We ran r2SCAN molecular dynamics on the recoil ejection of Si(NH2) from the surface of β-Si3N4(0001) slab carrying 6.0 NH2 and 6.0 NH per square nanometer (single 22.62 eV recoil event, entire Si(NH2) fragment knocked perpendicularly away from the surface, initially held by 3 Si–N bonds with its Si atom 2.27 Å lower than the highest atom, lateral cell area 1.50 nm², 0 K) and found that its magnetic moment within the Si(NH2)'s atomic spheres (at 56.99 fs) is 0.01 μB, its magnetic moment within the Si(NH2)'s atomic spheres (at 70.96 fs) is 0.16 μB, its magnetic moment within the Si(NH2)'s atomic spheres (at 85.3 fs) is 0.26 μB and its magnetic moment within the Si(NH2)'s atomic spheres (at 98.78 fs) is 0.30 μB.

When a bcc Mo bicrystal with interstitial O at its Σ3 (111)[1-10] symmetric tilt boundary (0.17 nm² of boundary per O atom, tensile test along the boundary normal at T = 0 K, in-plane lattice constants held fixed, 30-site bicrystal, shortest in-plane dimension 4.5 Å, boundary separation 14 Å) is calculated with PBEsol (remark: not checked against measurements), the change in the ideal tensile strength from the clean boundary's is -38.3 %.

When an unsupported 2-cation-layer (111) slab cleaved from ferroelectric o-HfO2 (Pca21) (polar axis: c, in-plane lattice: relaxed, areas: as cut, surfaces: bare, face labels: by as-cut polarization) is calculated with r2SCAN on r2SCAN+rVV10 geometries (remark: not checked against measurements; the film left that phase as it relaxed, and what it became depends on the search), the excess energy per surface area (mean of both faces, relative to the crystal) is 0.975 J/m², the energy relative to the bulk monoclinic (P21/c) phase is 745.2 meV per cation and the vacuum level at the polarization's positive face minus that at its negative face is 0.00 eV.

When the band of the scissor of SiH2 bonded to two Si (one mode per cell) at the reacting site after the step Si2H6(g) → Si2H5* + H* (at an adatom and the nearest rest atom (bare Si and bare Si)) on clean Si(111)-2×2 with adatoms (slab model with a cell area of 1.5 nm²) is calculated with PBEsol (remark: the product may have lower forms), the harmonic wavenumber is 854 cm-1.

When perovskite CaTiO3 with 1 substitutional Ga_Ti and 1 interstitial H in 8 formula units (most favorable arrangement found, cell and ions relaxed, space group P1, referred to pseudo-cubic axes a ≤ b ≤ c) is calculated with LDA (remark: not checked against measurements), the lattice constant a is 3.768 Å, the lattice constant b is 3.776 Å, the lattice constant c is 3.780 Å, the volume per formula unit is 53.77 Å³, the mean bond angle at the anions that join octahedra is 152.2 degrees and the largest deviation of a cell angle from 90° is 1.6 degrees.

When an F atom (bonded to W) of intact adsorbed WF6 on hydroxylated (0001) surface of α-Al2O3 with a bridging OH density of 15.3 nm⁻² (surface coverage 0.73 nm⁻²) is calculated with HSE06 ΔSCF on r2SCAN+rVV10 geometries (remark: its lab check passed, but had no case like this; a bond of the surface opens; less sure, as electrons probably drifted into a level that the hole pulls down), the core-level F 1s binding energy (from the vacuum level of the adsorbate-free surface, calibrated to one measured line) is 690.09 eV.

We ran binary-encounter-Bethe (BEB) theory on Hartree-Fock orbitals with an ωB97M-V threshold on gaseous AsPhCl2 (name: dichloro(phenyl)arsine) (remark: not checked against measurements) and found that its electron-impact ionization rate coefficient (Maxwellian electrons, kT = 2 eV) is 5.6e-16 m³/s, its electron-impact ionization rate coefficient (Maxwellian electrons, kT = 3 eV) is 4.5e-15 m³/s, its electron-impact ionization rate coefficient (Maxwellian electrons, kT = 5 eV) is 2.9e-14 m³/s and its electron-impact ionization rate coefficient (Maxwellian electrons, kT = 10 eV) is 1.5e-13 m³/s.

We ran PBEsol ΔSCF on r2SCAN+rVV10 geometries on a Zn atom (bonded to 2 C, and to O and Zn of the surface) of intact adsorbed ZnEt2 on clean surface of InGaZnO4 in the amorphous phase (surface coverage 0.86 nm⁻²) (remark: its lab check passed, but had no case like this; one small patch, and a learned potential made the glass; its calibration, in a metal, may not carry over; at best metastable, as a reacted form is lower) and found that its core-level Zn 2p3/2 binding energy (from the vacuum level of the adsorbate-free surface, calibrated to one measured line) is 1027.81 eV.

When the aqueous cleavage of the Si-Ge bond of SiF3-GeH3 (a cluster model of SiGe) by HF (3 further explicit waters, etchant at 1 mol/L, associative path) is calculated with r2SCAN-D4/SMD//B3LYP-D4 (remark: this method missed its lab check), the Gibbs energy of the reactant complex relative to the separated reactants (25 °C) is 30.8 kJ/mol, the Gibbs energy of the first transition state relative to the separated reactants (Si-F forms and 2 H transfers, 25 °C) is 30.0 kJ/mol, the Gibbs energy of the first intermediate relative to the separated reactants (adduct, 25 °C) is 3.4 kJ/mol, the Gibbs energy of the second transition state relative to the separated reactants (Si-Ge breaks, 25 °C) is 77.9 kJ/mol, the Gibbs energy of the second intermediate relative to the separated reactants (with the bond broken and a new group on the center, 25 °C) is 59.6 kJ/mol and the Gibbs energy of the third transition state relative to the separated reactants (Si-O forms and 2 H transfers, 25 °C) is 62.8 kJ/mol.

We ran PBE0-D3(BJ) on the gas-phase reaction In(NEtMe)3 → In(NHMe)(NEtMe)2 + C2H4 and found that its magnitude of the transition state's imaginary frequency is 1185 cm-1, its C-H distance in the transition state (breaking bond) is 1.670 Å, its N-C distance in the transition state (breaking bond) is 1.538 Å and its N-H distance in the transition state (forming bond) is 1.164 Å.

When off-center Cl on the Al site in Al2Ti (#65) (the Al 4j position (a < b)) is calculated with RPBE (remark: not checked against measurements), the formation energy relative to that of Cl's most stable site (extreme Al-rich limit, where a native defect costs no energy) is 1.58 eV, the formation energy relative to that of Cl's most stable site (extreme Ti-rich limit, where a native defect costs no energy) is 0.00 eV and the formation energy relative to that of Cl's most stable site (chemical potentials midway between their two extremes) is 0.53 eV.

We ran ωB97M-V with measured sublimation enthalpies on the reaction Ru(EtCp)2(g) + 37/3 O3(g) → Ru(s) + 14 CO2(g) + 9 H2O(g) (remark: this method missed its lab check) and found that its reaction enthalpy at 298 K is -102.49 eV.

We ran transition-state theory on HSE06-D3(BJ)//r2SCAN+rVV10 on the reaction OH* + BuPO3H2 → O2P(OH)Bu* + H2O (BuPO3H2 = butylphosphonic acid) on amorphous SiO2 with 4.1 OH/nm² (lateral cell area 1.45 nm², under 10 Pa of gas) (remark: r2SCAN+rVV10 missed its lab check on sticking probabilities; one patch of a glass that a learned potential made; the slab has a lower form) and found that its log10 of the net rate per site in s⁻¹, ignoring competing reactions (150 °C) is -0.6, its log10 of the net rate per site in s⁻¹, ignoring competing reactions (250 °C) is 1.0, its log10 of the net rate per site in s⁻¹, ignoring competing reactions (350 °C) is 0.2 and its log10 of the net rate per site in s⁻¹, ignoring competing reactions (450 °C) is -0.4.

When a free pair of neutral titanium and copper atoms (lowest state found, referenced to the free atoms) is calculated with scalar-relativistic ωB97M-V (remark: not checked against measurements), the interaction energy (0.2 Å apart) is 11652.7 eV, the interaction energy (0.25 Å apart) is 7078.8 eV, the interaction energy (0.3 Å apart) is 4550.8 eV, the interaction energy (0.35 Å apart) is 3089.1 eV, the interaction energy (0.4 Å apart) is 2196.1 eV and the interaction energy (0.45 Å apart) is 1586.4 eV.

When a P substitutional on Si in hafnon (hafnium silicate) (charge-state-specific ground-state geometry) is calculated with HSE06 (remark: not checked against measurements), the transition level above the valence band top at a hydrostatic volume change of -1.5% (+1/-1) is 5.816 eV, the transition level above the valence band top at a hydrostatic volume change of +1.5% (+1/-1) is 5.672 eV, the transition level above the valence band top at -2% biaxial strain in the (001) plane (+1/-1) is 5.763 eV, the transition level above the valence band top at +2% biaxial strain in the (001) plane (+1/-1) is 5.716 eV, the transition level above the valence band top at -1% strain under uniaxial stress along [100] in the most favourable orientation (+1/-1) is 5.747 eV and the transition level above the valence band top at +1% strain under uniaxial stress along [100] in the most favourable orientation (+1/-1) is 5.741 eV.

We ran ωB97X-D3(BJ) on gaseous Fe(allyl)2 (name: bis(allyl)iron) and found that its shortest Fe-C distance (center to ligand) is 2.021 Å, its longest Fe-C distance (center to ligand) is 2.054 Å and its allyl-Fe-allyl angle is 172 degrees.

When the gas-phase dissociation dmbd → CH3CCH2 + CH3CCH2 (parent molecule: 2,3-dimethyl-1,3-butadiene) is calculated with B2GP-PLYP-D3(BJ)//ωB97X-D3(BJ) (remark: not checked against measurements), the bond dissociation energy at 0 K is 4.59 eV.

We ran r2SCAN on the complex formed by a Mg substitutional on Hf and a C substitutional on O in ordered Hf0.5Zr0.5O2 (#7) (polar orthorhombic, layer-by-layer Hf/Zr ordering on (001), defect charge +2, O site (nearest neighbors: 2 Hf at 2.04–2.13 Å, 1 Zr at 2.17 Å)) (remark: such values missed their lab check, which had only other elements) and found that its initial-state Hf 4f binding-energy shift from the perfect crystal (one atom 2.9 Å from the defect's centre) is 0.11 eV, its initial-state Zr 3d binding-energy shift from the perfect crystal (one atom 3.1 Å from the defect's centre) is 0.32 eV and its initial-state Zr 3d binding-energy shift from the perfect crystal (one atom 3.7 Å from the defect's centre) is 0.67 eV.

When the Σ37 (750)[001] symmetric tilt grain boundary in fcc Al is calculated with r2SCAN + Landauer transport (remark: this method missed its lab check), the specific resistance is 0.378 fΩ m², the mean electron reflection probability is 34.3 % and the Landauer conductance per area is 0.9071 ×10¹⁵ S/m².

When the reaction W((CH3)3CN)2(CH3NCH2)(N(CH3)2)* → W((CH3)3CN)2(N(CH3)2)* + CH3NCH2* on Si-terminated tetragonal WSi2(112) is calculated with harmonic transition-state theory on RPBE//rev-vdW-DF2 (remark: the surface itself rearranges; the barrier may be too low, as DFT didn't follow the whole path), the log10 of the backward rate constant in s⁻¹ (300 °C, per site at unit coverages) is 0.7.

We ran ωB97M-V/C-PCM//B3LYP-D4 on the aqueous cleavage of the Hf-N bond of Hf(NH2)3-NHHf(NH2)3 (a cluster model of a nitrogen-rich nitride of Hf) by HF2⁻ (explicit solvation by 3 further H2O, 1 mol dm⁻³ etchant, mechanism in which the metal first coordinates the new ligand) (remark: this method missed its lab check; in ωB97M-V/SMD it lies below a neighboring minimum, so is no barrier from that side; includes the metal's uptake of water; the metal may hold too few waters; forms with a further bridge, which can be much lower, were left out) and found that its Gibbs energy of the first transition state relative to the separated reactants (Hf-F forms, 25 °C) is -288.6 kJ/mol.

We ran rev-vdW-DF2 on CH2NH2* → CHNH2* + H* on the Mo/Si-terminated (110) surface of tetragonal MoSi2 (remark: this method missed its lab check) and found that its activation barrier from the adsorbed reactant is 0.79 eV.

When dissociative electron capture by gaseous HfClBr3 to give HfClBr2⁻ and atomic bromine is calculated with PBE0-D3(BJ)//ωB97X-D3(BJ) (remark: not checked against measurements), the thermochemical threshold energy at 0 K is 3.29 eV.

When polar orthorhombic Hf0.5Zr0.5O2 (space group 29) with a cation-site Ge fraction of 6.25% (σ = 0, one Hf15Zr15Ge2O64 SQS supercell, coherent polarization reversal with polar/spacer layer exchange) is calculated with r2SCAN (remark: the same calculation in r2SCAN+rVV10 missed its lab check; another path to the same state is lower; real films switch at far lower fields), the intrinsic coercive field from the path's steepest slope (forward) is 7.3 MV/cm and the intrinsic coercive field from the path's steepest slope (backward) is 7.8 MV/cm.